Compound, Symmetry, Theory, Result
monoclinic C3S2TeY6, C2/m, DFT-r2SCAN, α_s (opaque sample) 67 %; daylight transmittance of a 10 nm film 45 %; width of the hyperbolic region 0.00 eV; average interband ε₂ between 800 and 2500 nm 6.0
Ca2SiN2, Cmce, DFT-r2SCAN, α_s (opaque sample) 71 %; daylight transmittance of a 10 nm film 82 %; width of the hyperbolic region 1.36 eV; average interband ε₂ between 800 and 2500 nm 2.0
hexagonal SrGe2 (strontium germanide), P63mc, DFT-r2SCAN, α_s (opaque sample) 57 %; daylight transmittance of a 10 nm film 25 %; width of the hyperbolic region 0.00 eV; average interband ε₂ between 800 and 2500 nm 3.8
tetragonal PdSe (palladium selenide), P42/mmc, DFT-r2SCAN, α_s (opaque sample) 55 %; daylight transmittance of a 10 nm film 26 %; width of the hyperbolic region 0.00 eV; average interband ε₂ between 800 and 2500 nm 6.3
hexagonal intermetallic YbMgSn, P-62m, DFT-r2SCAN, α_s (opaque sample) 48 %; daylight transmittance of a 10 nm film 14 %; width of the hyperbolic region 0.00 eV; average interband ε₂ between 800 and 2500 nm 18
SrAlSb, Pnma, r2SCAN+rVV10, α_s (opaque sample) 58 %; daylight transmittance of a 10 nm film 24 %; width of the hyperbolic region 0.06 eV; average interband ε₂ between 800 and 2500 nm 4.4
CuPt-ordered In0.5Ga0.5Sb, R3m, r2SCAN+rVV10, α_s (opaque sample) 59 %; daylight transmittance of a 10 nm film 32 %; width of the hyperbolic region 0.00 eV; average interband ε₂ between 800 and 2500 nm 3.1
trigonal EuMgCdAs2 (europium magnesium cadmium arsenide), P3m1, DFT-r2SCAN, α_s (opaque sample) 68 %; daylight transmittance of a 10 nm film 55 %; width of the hyperbolic region 0.00 eV; average interband ε₂ between 800 and 2500 nm 4.5
tetragonal MgZr2As2 (magnesium zirconium arsenide), P4/mbm, DFT-r2SCAN, α_s (opaque sample) 52 %; daylight transmittance of a 10 nm film 27 %; width of the hyperbolic region 0.00 eV; average interband ε₂ between 800 and 2500 nm 20
RhZnAl3, P21/c, DFT-r2SCAN, α_s (opaque sample) 45 %; daylight transmittance of a 10 nm film 13 %; width of the hyperbolic region 0.00 eV; average interband ε₂ between 800 and 2500 nm 24
cubic Mg5Pd10Si16 (magnesium palladium silicide), F-43m, DFT-r2SCAN, α_s (opaque sample) 50 %; daylight transmittance of a 10 nm film 19 %; average interband ε₂ between 800 and 2500 nm 19
tetragonal CaAc2InN (calcium actinium indium nitride), P4/mmm, r2SCAN+rVV10, α_s (opaque sample) 54 %; daylight transmittance of a 10 nm film 30 %; width of the hyperbolic region 0.00 eV; average interband ε₂ between 800 and 2500 nm 20
hexagonal CaCuSb (calcium copper antimonide), P-6m2, DFT-r2SCAN, α_s (opaque sample) 58 %; daylight transmittance of a 10 nm film 19 %; width of the hyperbolic region 0.00 eV; average interband ε₂ between 800 and 2500 nm 1.7
tetragonal SrRuGe (strontium ruthenium germanide), P4/nmm, r2SCAN+rVV10, α_s (opaque sample) 51 %; daylight transmittance of a 10 nm film 35 %; width of the hyperbolic region 0.00 eV; average interband ε₂ between 800 and 2500 nm 25
tetragonal Sr2Sc2Sn2O (strontium scandium tin oxide), I4/mmm, DFT-r2SCAN, α_s (opaque sample) 58 %; daylight transmittance of a 10 nm film 33 %; width of the hyperbolic region 0.00 eV; average interband ε₂ between 800 and 2500 nm 14
orthorhombic Ag2GeHgO4, Fmm2, DFT-r2SCAN, α_s (opaque sample) 84 %; daylight transmittance of a 10 nm film 81 %; width of the hyperbolic region 0.00 eV; average interband ε₂ between 800 and 2500 nm 2.1